α-AlF3(01-12) at its sixfold site, reaction Al(acnac)3* → Al vacancy + Al(acnac)3(g) (acnac = 4-iminopent-2-en-2-olate) at a top Al atom (originally bonded to 6 F), 1.92 nm² cell; ωB97M-V//r2SCAN+rVV10 (remark: not checked against measurements; a state may be metastable; crowded by its periodic images); desorption energy of the etch product 4.30 eV